Calculated properties

* trigonal hafnium palladium oxide HfPd2O6 in P-31m, trigonal: DFT-r2SCAN mean atomic volume 11.1 Å^3/atom
* orthorhombic Ir-Ni compound Ir2Ni in Pnma, orthorhombic, (001) surface, 7.9 Å thick: HISS theoretical energy band gap 0.00 eV
* orthorhombic BaZnTe2O7 in Ama2, orthorhombic, antimony atom occupying a tellurium lattice site (6-fold site), sublattice concentration 1/8: DFT-r2SCAN lattice parameter along the a axis 5.550 Å, cell length b 15.43 Å, unit cell dimension c 7.303 Å, average bond length at the dopant site (6 nearest neighbors) 1.997 Å, volume change per atom -0.290 %
* rhombohedral indium gallium aluminum oxide InGa2AlO6 in R-3, rhombohedral, neutral interstitial aluminum, relative to the pure elements, supercell of 40 atoms: TM (remark: doubtful: it includes the strain energy of another functional's geometry) formation enthalpy 0.87 eV
* triclinic Co-Pt-Cu compound CoPt4Cu5 in P-1, triclinic: DFT-r2SCAN mean density of states in a window of roughly ±0.2 eV centred on E_F 0.570 states/eV per atom, electron spin polarization in an energy window around E_F -28.52 %, maximum spin magnetic moment on a single atom 2.277 μ_B
* tetragonal Rh-Co compound RhCo in I41/amd, tetragonal, (110) surface, 9.0 Å thick: DFT-HSE06 mean density of states in a window of roughly ±0.2 eV centred on E_F 0.347 states/eV per atom, electron spin polarization in an energy window around E_F -18.93 %, maximum spin magnetic moment on a single atom 2.391 μ_B
* orthorhombic V-Fe-Pt compound VFePt2 in Pmmn, orthorhombic, (100) surface, 6.4 Å thick: DFT-r2SCAN (remark: doubtful: it includes the strain energy of another functional's geometry) E_surf 1.92 J m⁻²
* orthorhombic Pb5S2Se3 in Immm, orthorhombic, (010) surface, 12.1 Å thick: HSEsol EA 3.22 eV